Calculated properties

With DFT (PBEsol), we obtain for AgTi2 (I4/mmm, no. 139) a calculated band gap Eg of 0.0 eV.

With DFT-LDA, we obtain for a sheet of GeGaSbSe (P3m1) (1 layer) a ΔEf of -0.2 eV atom⁻¹.